Computed values

PET-OMat-S+D3(BJ) (machine-learned potential) gives rhombohedral Sc₂TiVO₆ [R3] (remark: not the ground state) a shear modulus (Hill average) of 78.44 GPa, a Young's modulus (Hill average) of 204.6 GPa, an elastic constant C11 of 292.9 GPa, an elastic constant C12 of 154.2 GPa, an elastic constant C13 of 112.2 GPa and an elastic constant C33 of 242.8 GPa.

PBEsol gives Ti2CoGa [P4/mmm] an elastic constant C13 of 125.2 GPa, an elastic constant C33 of 193.5 GPa, an elastic constant C44 of 51.49 GPa, a Poisson's ratio (Hill average) of 0.345, a longitudinal speed of sound in a polycrystal of 5.739 km/s and a transverse speed of sound in a polycrystal of 2.795 km/s.

PBEsol gives Au substituting for Al (site 4 of 4) in kyanite (Al2SiO5) [P-1] (1 in 8) (remark: doubtful: the moment doesn't fit the electron count, so bands are partly filled on this k-mesh) a calculated widest gap near the Fermi level of 2.479 eV and a calculated gap between filled and empty levels of 0.000 eV. In experiments on undoped Al2SiO5 (kyanite, P-1), the band gap is 9.4 eV (300 K, normal-incidence specular reflectance).

HSE06 gives a hexagonal SrIn₅(101̄0) slab [P6/mmm] (9.0 Å thick layer) a work function of 3.8 eV.

HSE06 predicts that Na2GaF5 [C2/m] has a volume of 13 Å³ per atom.

r²SCAN predicts that a monoclinic ZrGeO₄(010) slab [P2₁/c] (7.0 Å thick layer) has a mean distance to the nearest neighbour of 1.871 Å, a distance between the film's outermost nuclei of 6.569 Å and a shortest distance between two atoms of 1.793 Å.

LDA gives a neutral vacancy on the cobalt sublattice in orthorhombic ScCoP [Pnma] (relative to the pure elements, supercell of 24 atoms) (remark: doubtful: it includes the strain energy of another functional's geometry) a formation energy of 1.5 eV.

HISS predicts that monoclinic ordered Zr₁.₅Ti₁.₅TaSi₄ [Pm] has a density of states within about 0.4 eV of the Fermi level of 0.374 states/eV per atom.